Calculated properties

r2SCAN+rVV10 run on AuMg₂N [R3m, no. 160] (remark: doubtful: it includes the strain energy of another functional's geometry) finished: formation energy = -0.72 eV atom⁻¹
SG4 run on Nb₃Zr₃N₄ [R32, no. 155] finished: formation energy = -1.37 eV atom⁻¹
MACE-MPA-0 (machine-learned potential) run on TaBiO₄ [Cm, no. 8] finished: formation energy = -2.35 eV atom⁻¹
r2SCAN run on Pd₅Hf [Cmmm, no. 65] finished: formation energy = -0.65 eV atom⁻¹
PBEsol run on Ga₄Ag₂YCa [Amm2, no. 38] finished: formation energy = -0.49 eV atom⁻¹
WC run on SrBa₂F₆ [Immm, no. 71] finished: formation energy = -4.05 eV atom⁻¹
LDA run on Sn₂Se₃ [R-3m, no. 166] finished: formation energy = -0.36 eV atom⁻¹
r2SCAN+SOC run on Ca₈N₂P₂TeSe [Amm2, no. 38] (remark: doubtful: it includes the strain energy of another functional's geometry) finished: formation energy = -1.47 eV atom⁻¹
r2SCAN+rVV10 run on Ag2CuGeS4 [I-4] (remark: doubtful: it includes the strain energy of another functional's geometry) finished: formation energy = -0.35 eV atom⁻¹
r2SCAN-L run on HgCd₂SeTe₂ [Imm2, no. 44] finished: formation energy = -0.42 eV atom⁻¹
mBEEF run on AlRbC₂O₆ [R-3, no. 148] finished: formation energy = -2.17 eV atom⁻¹
HSE06 run on Rh₂Ta [P6₃/mmc, no. 194] finished: formation energy = -0.70 eV atom⁻¹
PBEsol run on ordered Al₀.₅In₀.₅O [I4mm, no. 107] finished: formation energy = -1.90 eV atom⁻¹
r2SCAN run on V₄N₂PAs [P-6m2, no. 187] finished: formation energy = -0.92 eV atom⁻¹
SCAN run on PdRhTi₄ [P4/mmm, no. 123] (remark: doubtful: it includes the strain energy of another functional's geometry) finished: formation energy = -0.62 eV atom⁻¹
PET-OMAD-S (machine-learned potential) run on B₂NAs [Pmn2₁, no. 31] finished: formation energy = -0.06 eV atom⁻¹